DFT results

With hybrid DFT (HSE06), we obtain for Ti₂NbSb in P4/mmm a theoretical band gap of 0.00 eV.
With hybrid DFT (HSE06), we obtain for SrNiAl₂ in R3̄m a theoretical band gap of 0.00 eV.
With DFT (PBEsol), we obtain for BaAu₂SiSe₄ in I222 a theoretical widest gap near the Fermi level of 0.487 eV and a theoretical gap between filled and empty levels of 0.487 eV.
Calculations on FeNiPt in Cmcm with EAM (force field) yield a volume of 11.8 Å³/atom.
Calculations on the (112̄0) face of Ba₂Pt in R3̄m (film thickness 11.3 Å) with TM (remark: doubtful: it includes the strain energy of another functional's geometry) yield a surface energy of 0.59 J/m2.
Calculations on Ca2WO5 in C2 with DFT (PBEsol) yield an energy of formation of -2.79 eV/atom.
Calculations on a Cd substitutional on Mg (Cd_Mg) (site 2 of 3) in Mg₇Sb in P6̄m2 (1 out of 42) with optB88-vdW (remark: doubtful: it includes the strain energy of another functional's geometry) yield a substitution energy of -0.28 eV.
With DFT (r2SCAN), we obtain for the (100) face of lanthanum monogermanide (LaGe) in Cmcm (film thickness 11.3 Å) a mean distance to the nearest neighbour of 2.856 Å, a distance between the film's outermost nuclei of 9.056 Å and a shortest distance between two atoms of 2.543 Å.
With DFT (PBEsol), we obtain for Ti₉AlGa₅ in Cm a volume of 15.6 Å³/atom.
Calculations on Co₅Ir₇ in Cmmm with DFT (PBEsol) yield a theoretical band gap of 0.00 eV.
Calculations on the (001) face of MgZrRh in Pnma (film thickness 12.2 Å) with hybrid DFT (HSE06) yield a work function of 3.41 eV.
With DFT (r2SCAN), we obtain for a neutral Zn vacancy in CrRu2Zn in P4/mmm (32-atom cell) a mean outward shift of the defect site's first shell of neighbours of -0.051 Å and a largest shift of a host atom of 0.075 Å.